Calculated properties

CoPd2Ni (space group No. 25) was studied in DFT-PBEsol (remark: without LO-TO splitting), where its maximum zone-center phonon frequency (no LO-TO splitting) equals 241 cm⁻¹.
A two-dimensional (2D) nanosheet of NiPS4 (space group No. 12) (1 monolayer) was studied in rVV10, where its vacuum work function equals 5.5 eV.